First-principles data

r2SCAN+rVV10 run on Y6CuSb2 [P-62m] finished: bulk resistivity times mean free path along the axis where the product is largest = 63.7 ×10⁻¹⁶ Ω m², spin polarization of the current = 68 %